Task: estimate the scalar-relativistic MP2 result for a pair of neutral Br and Rh atoms in vacuum (collision: head-on, energy: CM frame, electronic state: lowest found) (remark: not checked against measurements).
Answer: distance of closest approach at 1000 eV 0.643 Å and distance of closest approach at 3000 eV 0.4621 Å

Q: What does scalar-relativistic MP2 give for a pair of neutral B and P atoms in vacuum (collision: head-on, energy: CM frame, electronic state: lowest found) (remark: not checked against measurements; less sure, as one determinant describes the pair poorly)?
A: The distance of closest approach at 3000 eV is 0.1505 Å.

Task: estimate the scalar-relativistic PBE0 result for a pair of neutral Sb and Os atoms in vacuum (collision: head-on, energy: CM frame, electronic state: lowest found) (remark: not checked against measurements; lacks spin-orbit coupling, which matters here).
Answer: distance of closest approach at 1 eV 1.940 Å, distance of closest approach at 3 eV 1.870 Å, distance of closest approach at 10 eV 1.724 Å, distance of closest approach at 30 eV 1.526 Å, distance of closest approach at 100 eV 1.255 Å and distance of closest approach at 300 eV 1.003 Å

Q: What does scalar-relativistic ωB97M-V give for a pair of neutral B and Pt atoms in vacuum (collision: head-on, energy: CM frame, electronic state: lowest found) (remark: not checked against measurements; lacks spin-orbit coupling, which matters here)?
A: The distance of closest approach at 1 eV is 1.330 Å, the distance of closest approach at 3 eV is 1.287 Å, the distance of closest approach at 10 eV is 1.185 Å, the distance of closest approach at 30 eV is 1.033 Å and the distance of closest approach at 100 eV is 0.828 Å.

Q: What does scalar-relativistic MP2 give for a pair of neutral Ba and Ir atoms in vacuum (collision: head-on, energy: CM frame, electronic state: lowest found) (remark: not checked against measurements; lacks spin-orbit coupling, which matters here)?
A: The distance of closest approach at 30 eV is 1.487 Å and the distance of closest approach at 100 eV is 1.253 Å.

Task: estimate the scalar-relativistic ωB97M-V result for a pair of neutral F and V atoms in vacuum (collision: head-on, energy: CM frame, electronic state: lowest found) (remark: not checked against measurements).
Answer: distance of closest approach at 1000 eV 0.3833 Å and distance of closest approach at 3000 eV 0.2367 Å

Q: What does scalar-relativistic CCSD(T) give for an isolated pair of neutral Ni and La atoms (lowest electronic state found, head-on collision, by centre-of-mass energy) (remark: not checked against measurements)?
A: The distance of closest approach at 3000 eV is 0.4556 Å.

Task: estimate the scalar-relativistic MP2 result for a pair of neutral Ni and Sn atoms in vacuum (collision: head-on, energy: CM frame, electronic state: lowest found) (remark: not checked against measurements; far from CCSD(T), as second order isn't enough).
Answer: distance of closest approach at 1 eV 1.699 Å, distance of closest approach at 3 eV 1.647 Å and distance of closest approach at 10 eV 1.522 Å

Task: estimate the scalar-relativistic r2SCAN result for an isolated pair of neutral Br and Cs atoms (lowest electronic state found, head-on collision, by centre-of-mass energy) (remark: not checked against measurements).
Answer: distance of closest approach at 1000 eV 0.690 Å and distance of closest approach at 3000 eV 0.484 Å

Task: estimate the scalar-relativistic LDA result for a pair of neutral Bi atoms in vacuum (collision: head-on, energy: CM frame, electronic state: lowest found) (remark: not checked against measurements).
Answer: distance of closest approach at 300 eV 1.095 Å, distance of closest approach at 1000 eV 0.833 Å and distance of closest approach at 3000 eV 0.619 Å

Task: estimate the scalar-relativistic PBE0 result for an isolated pair of neutral P and Ba atoms (lowest electronic state found, head-on collision, by centre-of-mass energy) (remark: not checked against measurements).
Answer: distance of closest approach at 1000 eV 0.575 Å and distance of closest approach at 3000 eV 0.3868 Å

Task: estimate the scalar-relativistic ωB97M-V result for an isolated pair of neutral B and Tl atoms (lowest electronic state found, head-on collision, by centre-of-mass energy) (remark: not checked against measurements; lacks spin-orbit coupling, which matters here).
Answer: distance of closest approach at 1 eV 1.714 Å, distance of closest approach at 3 eV 1.590 Å, distance of closest approach at 10 eV 1.375 Å, distance of closest approach at 30 eV 1.132 Å and distance of closest approach at 100 eV 0.865 Å

Q: What does scalar-relativistic CCSD(T) give for a pair of neutral Rb and Os atoms in vacuum (collision: head-on, energy: CM frame, electronic state: lowest found) (remark: not checked against measurements; lacks spin-orbit coupling, which matters here)?
A: The distance of closest approach at 10 eV is 1.695 Å, the distance of closest approach at 30 eV is 1.458 Å and the distance of closest approach at 100 eV is 1.183 Å.

Q: What does scalar-relativistic MP2 give for an isolated pair of neutral As and Pb atoms (lowest electronic state found, head-on collision, by centre-of-mass energy) (remark: not checked against measurements; lacks spin-orbit coupling, which matters here)?
A: The distance of closest approach at 1 eV is 1.921 Å, the distance of closest approach at 3 eV is 1.837 Å, the distance of closest approach at 10 eV is 1.665 Å, the distance of closest approach at 30 eV is 1.447 Å and the distance of closest approach at 100 eV is 1.179 Å.

Task: estimate the scalar-relativistic ωB97M-V result for an isolated pair of neutral O and Cu atoms (lowest electronic state found, head-on collision, by centre-of-mass energy) (remark: not checked against measurements).
Answer: distance of closest approach at 1000 eV 0.3863 Å and distance of closest approach at 3000 eV 0.2426 Å

Task: estimate the scalar-relativistic ωB97M-V result for a pair of neutral Mo and Os atoms in vacuum (collision: head-on, energy: CM frame, electronic state: lowest found) (remark: not checked against measurements; lacks spin-orbit coupling, which matters here).
Answer: distance of closest approach at 1 eV 1.707 Å, distance of closest approach at 3 eV 1.653 Å, distance of closest approach at 10 eV 1.534 Å, distance of closest approach at 30 eV 1.373 Å and distance of closest approach at 100 eV 1.158 Å